DFT results

Calculations on MnS$_6$F$_2$ (space group C2/m) with PBEsol+DMFT (remark: not the ground state) yield a largest screened d-shell local moment in the paramagnetic phase of 4.900 μ_B and a largest instantaneous d-shell moment m$_{inst}$ of 4.910 μ_B.
With PBEsol+DMFT, we obtain for a neutral vacancy on the Ba sublattice (V$_{Ba}$) in BaFeP (space group P4/nmm) (supercell size: 24 atoms) a largest screened d-shell local moment in the paramagnetic phase of 0.257 μ_B and a largest instantaneous d-shell moment m$_{inst}$ of 1.709 μ_B.
With PBEsol+DMFT, we obtain for Ge incorporated on the Si sublattice in Fe$_{2}$Si$_{2}$Tb (space group I4/mmm, no. 139) (site fraction 1/10) (remark: not the ground state) a largest screened d-shell local moment in the paramagnetic phase of 0.404 μ_B and a largest instantaneous d-shell moment m$_{inst}$ of 1.732 μ_B.
With PBEsol+DMFT, we obtain for a 2D slab of monoclinic Nb3ReSe8 (space group No. 8) (1 ML) a largest screened d-shell local moment in the paramagnetic phase of 0.304 μ_B, a largest instantaneous d-shell moment m$_{inst}$ of 1.711 μ_B and a quasiparticle mass renormalization of 1.181.
Calculations on Ru$_2$Ir$_3$Zn (space group P4/mmm) with PBEsol+DMFT yield a largest screened d-shell local moment in the paramagnetic phase of 0.105 μ_B and a largest instantaneous d-shell moment m$_{inst}$ of 1.571 μ_B.
With PBEsol+DMFT, we obtain for Cu substituting for Si in CsCl-type CoSi (space group Pm-3m) (1 in 16) a largest screened d-shell local moment in the paramagnetic phase of 0.270 μ_B and a largest instantaneous d-shell moment m$_{inst}$ of 1.324 μ_B.
Calculations on the (001) surface of Ni4CuSe8 (space group F-43m) (4.9 Å film) with PBEsol+DMFT yield a largest screened d-shell local moment in the paramagnetic phase of 0.072 μ_B, a largest instantaneous d-shell moment m$_{inst}$ of 1.089 μ_B and a quasiparticle mass renormalization of 1.165.
With PBEsol+DMFT, we obtain for Ni at the Co position (Ni$_{Co}$) in XA-type Fe$_2$CoSi (substituted fraction x = 1/8) a largest screened d-shell local moment in the paramagnetic phase of 2.417 μ_B and a largest instantaneous d-shell moment m$_{inst}$ of 2.659 μ_B.